r2SCAN+U+rVV10 run on NaTl2MoCl6 (space group R-3m, no. 166) finished: formation energy = -1.4 eV/atom
DFT (r2SCAN) run on Ca3IrIn3Sn2 (space group P-62m, no. 189) finished: mean Bader basin volume (Ca) = 14.7 Å³, mean Bader basin volume (Ir) = 29.8 Å³, mean Bader basin volume (In) = 25.1 Å³, mean Bader basin volume (Sn) = 38.1 Å³
DFT (r2SCAN) run on BiScOsO6 (space group P-31c, no. 163) finished: states at the Fermi level = 0.39 per eV per atom
DFT (r2SCAN) run on Y2Cu2Sn3 (space group Cmcm, no. 63) finished: absorption of a small sphere in water (400 to 700 nm) = 12 μm²/μm³, absorption of a small sphere in water (700 to 1350 nm) = 4.9 μm²/μm³
DFT (r2SCAN) run on Zr3Co2Pd (space group P4/mmm, no. 123) finished: quadrupole coupling size (Pd) = 52.7 MHz, highest NQR line (Pd) = 15.8 MHz
DFT (r2SCAN) run on TiRh3 (space group Pm-3m, no. 221) finished: shear modulus = 140 GPa, Young's modulus = 354 GPa, Poisson ratio = 0.27, density = 10.6 g/cm³, hydrostatic bulk modulus = 253 GPa, universal anisotropy index = 0.51 [measured: density = 10.51 g/cm³]
DFT (r2SCAN) run on IrSi2 (space group Cmce, no. 64) finished: interband ε2 (3 eV) = 8.4, interband ε2 (5 eV) = 11
DFT (r2SCAN) run on SrPtSn2 (space group P21/m, no. 11) finished: elastic constant (C44) = 32.5 GPa, elastic constant (C55) = 15.7 GPa, elastic constant (C66) = 26.4 GPa, elastic constant (C15) = -0.2 GPa, elastic constant (C25) = 0.5 GPa, elastic constant (C35) = 0.2 GPa